InGaZnO4 with an amorphous structure, O atom (bonded to 1 In, 1 Ga and 2 Zn; 3.01 Å from the defect) at an O vacancy holding one H (charge +1; as H on metal; the missing O was bonded to 1 In, 1 Ga and 1 Zn; nearest metals In at 1.9 Å, Ga at 2.3 Å, Zn at 2.4 Å, In at 2.8 Å and In at 3.4 Å) by DFT (r2SCAN) (remark: not checked against measurements; a learned potential made the glass; without the cell's charged background, about 0.2 eV higher per unit of positive charge; with the core hole its sign may differ) → O 1s BE shift (initial state only) vs. mean O BE of the defect-free film -0.28 eV, initial-state O 1s core-level binding energy shift relative to the same atom in the defect-free structure -0.19 eV